Calculated properties

crystal  space group  functional  magnetization M [μB per atom]
NaVWO₆  Cm  r²SCAN+rVV10  0.00